Calculated properties

We ran r2SCAN ΔSCF on r2SCAN+rVV10 geometries on a surface Hf atom (bonded to 4 O, and to Cl of the adsorbate; 0.9 Å below the adsorbate-free surface's top heavy atom) beside reacted SiMe3Cl (split into C3H9Si (on O) and Cl (on Hf)) on clean (001)-oriented monoclinic HfO2 surface (surface concentration Γ = 0.95 nm⁻²) (remark: its lab check passed, but had no case like this; the surface is metastable, as it has a lower form; other products may be lower; less sure for a transition metal in a compound) and found that its Hf 4f7/2 binding energy shift relative to the substrate peak is 0.00 eV, its Hf 4f7/2 BE shift from the substrate line (initial-state part only) is -0.17 eV and its final-state relaxation term in BE(Hf 4f7/2) − BE(substrate Hf 4f7/2) is 0.17 eV.